Simulation summary

We ran r2SCAN+rVV10 on BiCl$_{6}$La [P$\bar{6}$] and found that its heat of formation is -2.0 eV per atom.
When Al$_{4}$B$_{2}$BeO$_{10}$ [P$\bar{1}$] is calculated with r²SCAN, the heat of formation is -3.0 eV per atom.
When Pt3B [C2/m] is calculated with r²SCAN, the heat of formation is -0.2 eV per atom.
When K$_{3}$LuO$_{7}$Si$_{2}$ [P6$_{3}$/mmc] is calculated with r²SCAN, the heat of formation is -2.9 eV per atom.
We ran r²SCAN on RhU2C2 [I4/mmm, tetragonal] and found that its heat of formation is -0.4 eV per atom.
We ran r2SCAN+rVV10 on BrPSr$_{2}$ [R$\bar{3}$m] and found that its heat of formation is -1.8 eV per atom.
When Ba$_{2}$NiP [Cmcm] is calculated with r²SCAN, the heat of formation is -0.6 eV per atom.
When Li3Sc4Po8 [P-3m1] is calculated with r2SCAN+rVV10, the heat of formation is -1.1 eV per atom.
When Pb7Bi2Te10 [R-3m] is calculated with r²SCAN, the heat of formation is -0.4 eV per atom.
When Li2PtAl [F-43m] is calculated with r2SCAN+rVV10, the heat of formation is -0.7 eV per atom.
When Ag$_{2}$Br$_{4}$Zn [Fd$\bar{3}$m] is calculated with r2SCAN+rVV10, the heat of formation is -0.7 eV per atom.
We ran r²SCAN on AsO$_{6}$SbZn [P312] and found that its heat of formation is -1.4 eV per atom.
When RbAu5Sn4 [P-3m1] is calculated with GGA-PBE, the heat of formation is -0.2 eV per atom.
When CdI [P$\bar{3}$m1] is calculated with r2SCAN+rVV10, the heat of formation is -0.5 eV per atom.
When BaBe$_{2}$Se$_{3}$ [Cmcm] is calculated with r2SCAN+rVV10, the heat of formation is -1.4 eV per atom.
When B20 GeRu is calculated with r2SCAN+rVV10, the heat of formation is -0.3 eV per atom.
We ran r²SCAN on F$_{6}$Li$_{2}$Sn [P4$_{2}$/mnm] and found that its heat of formation is -3.0 eV per atom.
We ran r²SCAN on AsLaPd [P6$_{3}$/mmc] and found that its heat of formation is -1.4 eV per atom.
When AlPd$_{2}$Zr [R$\bar{3}$m] is calculated with r²SCAN, the heat of formation is -0.8 eV per atom.
When AuSbTe [C2/c] is calculated with r2SCAN+rVV10, the heat of formation is -0.1 eV per atom.
When HoCaNaH6 [P-6, hexagonal] is calculated with r²SCAN, the heat of formation is -0.6 eV per atom.
When AlH$_{6}$KNa$_{2}$ [R3] is calculated with r²SCAN, the heat of formation is -0.3 eV per atom.
When CsNa$_{5}$O$_{3}$ [Cmc2$_{1}$] is calculated with r²SCAN, the heat of formation is -1.2 eV per atom.
We ran GGA-PBE on AsYZr [P4/nmm] and found that its heat of formation is -1.0 eV per atom.
We ran r2SCAN+rVV10 on Ag$_{3}$Br$_{3}$Cs$_{2}$Te [P2$_{1}$] and found that its heat of formation is -1.0 eV per atom.
In experiments on KIO3 (P1), the formation enthalpy is -508.4 kJ/mol (298 K). We ran r2SCAN+rVV10 on KIO3 [P213] and found that its heat of formation is -1.0 eV per atom.
We ran GGA-PBE on BBaN$_{2}$Na [Cmcm] and found that its heat of formation is -0.8 eV per atom.
We ran HSE06+D3 on chalcopyrite CuGaS$_{2}$ and found that its heat of formation is -0.7 eV per atom.
When BiF$_{6}$KPb [Cmcm] is calculated with r2SCANh, the heat of formation is -2.7 eV per atom.
We ran r2SCAN+rVV10 on ZnBeTe2 [Pmc21] and found that its heat of formation is -0.5 eV per atom.
We ran r2SCAN+rVV10 on BaS$_{3}$Sb [P2$_{1}$/c] and found that its heat of formation is -1.2 eV per atom.
When I$_{4}$Tl$_{2}$Zn [P2$_{1}$/m] is calculated with r2SCAN+rVV10, the heat of formation is -0.7 eV per atom.